r2SCAN+rVV10 predicts that PuY3Rb3S8 (R-3m) has an electron mass (in the ab plane) of 6.8 m_e.